DFT results

RPBE//PBE0-D3(BJ) predicts that the gas-phase reaction Ni(Me-amd)2 → NiH(Me-amd) + CH3NC(CH3)NCH2 (Me-amd: N,N'-dimethylacetamidinate) (remark: not checked against measurements; a ground state's spin is unsure) has a ΔH_rxn at 298 K of 245.0 kJ mol⁻¹.

ωB97M-V//PBE0-D3(BJ) predicts that the gas-phase reaction Y(OtBu)3 + H2O → Y(OH)(OtBu)2 + tBuOH (remark: not checked against measurements) has a heat of reaction at 298 K (ΔH, negative if exothermic) of 6.4 kJ mol⁻¹, a reaction Gibbs energy, Δ_rG, at T = 298 K and p = 1 bar of -1 kJ mol⁻¹, a reaction Gibbs energy, Δ_rG, at T = 500 K and p = 1 bar of -9 kJ mol⁻¹ and a reaction Gibbs energy, Δ_rG, at T = 700 K and p = 1 bar of -17 kJ mol⁻¹.

r²SCAN-D4//ωB97X-D3(BJ) gives the exchange reaction InCl3(g) + Si2H6(g) → InHCl2(g) + SiH3SiH2Cl(g) (remark: not checked against measurements) a heat of reaction ΔH at 298 K of 2.7 kJ mol⁻¹.

ωB97M-V//PBE0-D3(BJ) gives the gas-phase reaction LaF3 + NH3 → LaF2(NH2) + HF (remark: not checked against measurements) a heat of reaction at 298 K (ΔH, negative if exothermic) of 140.5 kJ mol⁻¹, a reaction Gibbs energy, Δ_rG, at T = 298 K and p = 1 bar of 139 kJ mol⁻¹, a reaction Gibbs energy, Δ_rG, at T = 500 K and p = 1 bar of 137 kJ mol⁻¹ and a reaction Gibbs energy, Δ_rG, at T = 700 K and p = 1 bar of 135 kJ mol⁻¹.

rev-vdW-DF2//PBE0-D3(BJ) gives the gas-phase reaction CH3C(CH2)NC(CH3)NC(CH3)CH3 → CH3C(CH3)NC(CH3)NH + CH2CCH2 (remark: not checked against measurements) a ΔH_rxn at 298 K of 137.5 kJ mol⁻¹.

CCSD(T)//PBE0-D3(BJ) gives the gas-phase reaction Mo(N(CH3)2)4 → Mo(N(CH3)2)3 + N(CH3)2 (remark: not checked against measurements) a ΔH_rxn at 298 K of 302.1 kJ mol⁻¹.

r²SCAN-D4//PBE0-D3(BJ) predicts that the gas-phase reaction Sc(acac)3 → Sc(acac)2(CH3) + CH3C(O)CHCO (acac: acetylacetonate) (remark: not checked against measurements) has a ΔH_rxn at 298 K of 350.1 kJ mol⁻¹.

PW6B95-D3(BJ)//ωB97X-D3(BJ) predicts that the gas-phase reaction WCl5 + SiH(OSiH3)3 → WHCl4 + SiCl(OSiH3)3 (second reactant: a molecular model of a hydride; surface modeled: silica) (remark: not checked against measurements; strong spin-orbit coupling is left out) has a heat of reaction ΔH at 298 K of -13.0 kJ mol⁻¹.

PBE0-D3(BJ) gives the gas-phase reaction GaH2(NEt2) → GaH3 + EtN=CHMe (remark: not checked against measurements) a heat of reaction at 298 K (ΔH, negative if exothermic) of 130.3 kJ mol⁻¹ and an entropy of reaction, ΔS_rxn (T = 298 K, P = 1 bar) of 161 J/(mol K).

ωB97M-V//PBE0-D3(BJ) predicts that the gas-phase reaction SiMe3(NEt2) + HF → SiMe3F + HNEt2 (remark: not checked against measurements) has a heat of reaction at 298 K (ΔH, negative if exothermic) of -98.6 kJ mol⁻¹, a reaction Gibbs energy, Δ_rG, at T = 298 K and p = 1 bar of -107 kJ mol⁻¹, a reaction Gibbs energy, Δ_rG, at T = 500 K and p = 1 bar of -113 kJ mol⁻¹ and a reaction Gibbs energy, Δ_rG, at T = 700 K and p = 1 bar of -120 kJ mol⁻¹.

PBE0-D3(BJ) gives the gas-phase reaction Pt(acac)2 + H2 → PtH(acac) + Hacac (acac: acetylacetonato) (remark: not checked against measurements) a heat of reaction at 298 K (ΔH, negative if exothermic) of 160.4 kJ mol⁻¹ and an entropy of reaction, ΔS_rxn (T = 298 K, P = 1 bar) of 107 J/(mol K).

r²SCAN-D4//PBE0-D3(BJ) predicts that the gas-phase reaction AlH2I → AlH2 + I (remark: not checked against measurements) has a ΔH_rxn at 298 K of 342.7 kJ mol⁻¹.

ωB97M(2)//PBE0-D3(BJ) predicts that the gas-phase reaction TiCp2Me2 + H2O → TiCp2Me(OH) + CH4 (remark: not checked against measurements) has a heat of reaction at 298 K (ΔH, negative if exothermic) of -141.1 kJ mol⁻¹.

ωB97M-V//ωB97X-D3(BJ) predicts that the oxidative addition Rh(CH2CHCH2)(CO)2(g) + Si2H6(g) → Rh(CH2CHCH2)(SiH3)2(CO)2(g) (remark: this method missed its lab check on transition metals' reaction enthalpies) has a heat of reaction ΔH at 298 K of -69.5 kJ mol⁻¹, a free enthalpy of reaction Δ_rG at 100 °C and 1 bar of -3.9 kJ mol⁻¹, a free enthalpy of reaction Δ_rG at 200 °C and 1 bar of 13.8 kJ mol⁻¹, a free enthalpy of reaction Δ_rG at 300 °C and 1 bar of 31.4 kJ mol⁻¹ and a free enthalpy of reaction Δ_rG at 400 °C and 1 bar of 48.9 kJ mol⁻¹.

ωB97M(2)//PBE0-D3(BJ) gives the gas-phase reaction B(NEt2)3 → BH(NEt2)2 + EtN=CHMe (remark: not checked against measurements) a heat of reaction at 298 K (ΔH, negative if exothermic) of 133.1 kJ mol⁻¹.

PBE0-D3(BJ) gives the gas-phase reaction cyclo[CH(CH2CH3)CH2CH2CH2CH2CH2] → cyclo[C(CH2CH3)CH2CH2CH2CH2CH] + H2 (remark: not checked against measurements) a ΔH_rxn at 298 K of 123.1 kJ mol⁻¹ and a ΔS_reaction (T = 298 K, P = 1 bar) of 126 J/(mol K).